Simulation summary

GGA-PBE predicts that CuZnTi<sub>2</sub>O<sub>6</sub> in R3, no. 146 has a spin polarisation of the electronic states near the Fermi level of -99.93 %.

GGA-PBEsol gives TaVS5 in Pm (at 1 GPa) (remark: doubtful) a largest local spin magnetic moment μ<sub>spin</sub> of 0.000 μ_B.

RPBE gives PbCd<sub>2</sub>S<sub>3</sub> in Cc, no. 9 a m<sub>h</sub>* (harmonic average over directions) of 1.057 mₑ.

GW (G₀W₀@PBE) predicts that zinc metasilicate in R32, no. 155 (+2% (0001) biaxial strain) has a computed band-gap energy of 5.07 eV.